Task: estimate the r2SCAN result for SrRhAl (space group P4/nmm, No. 129) (remark: the magnetic order is undecided).
Answer: magnetization M 0.02 Bohr magnetons per atom

Q: What does r2SCAN give for Ca3Sb (space group P-3m1)?
A: The ρ_calc is 2.71 g/cm³, the energy relative to competing phases is 183 meV atom⁻¹, the cohesive energy (E_coh) is 2.81 eV/atom and the electronic density of states at the Fermi level N(E_F) is 0.48 per eV per atom.